First-principles data

low-density non-crystalline InGaZnO4 (mass density 5.24 g/cm³), Zn atom (bonded to 4 O; 3.43 Å from the defect) at interstitial H (charge +1; as a hydroxyl; nearest metals Ga at 2.4 Å, In at 2.6 Å, Zn at 3.2 Å, Zn at 3.4 Å and Ga at 3.8 Å); HSE06 on r2SCAN geometries (remark: such values missed their lab check; a learned potential made the glass; the structure isn't a minimum in HSE06); C_Q (e²qQ/h) of ⁶⁷Zn 28.2 MHz